Simulation summary

Formula	Case	Theory	Remark	Result
Si	nitrogen-arsenic pair (N_i–As_Si), charge +1, spin 1/2, about C1 symmetry, nucleus: Si with 1 N at 1.74 Å, 2 Si at 2.33 to 2.46 Å and 1 As at 2.40 Å, 2.98 Å from the atom with the most spin	r²SCAN on HSE06 geometries	this charge is never the stable one; the isotropic part lacks core polarization	A_iso(²⁹Si) -82.9 MHz; ²⁹Si anisotropic hyperfine parameter b (with A∥ = a + 2b) -1.09 MHz
gaseous CoCp2	name: bis(cyclopentadienyl)cobalt	ωB97X-D3(BJ)	a ground state's spin is unsure	shortest centre–ligand Co–C bond distance 2.081 angstrom; largest Co–C separation between centre and ligand 2.142 angstrom; ∠Cp–Co–Cp 180 °
gas-phase dissociation Rh(thd)(CO)⁺ → Rh(thd) + CO⁺	thd: 2,2,6,6-tetramethyl-3,5-heptanedionato	ωB97M-V//ωB97X-D3(BJ)	not checked against measurements; a ground state's spin is unsure; spin-contaminated	reaction energy for dissociation at 0 K 8.93 eV
Ta-doped 2H-MoTe2 monolayer (free-standing) with Ta replacing Mo and a neighbouring adsorbed H atom	-	dielectric-dependent range-separated hybrid r²SCAN	the same atoms are lower as another defect; such values missed their lab check	ε(+1/0) − Ev 0.10 eV; Ec − ε(+1/0) 1.80 eV; (+1/0) transition level referenced to vacuum -5.30 eV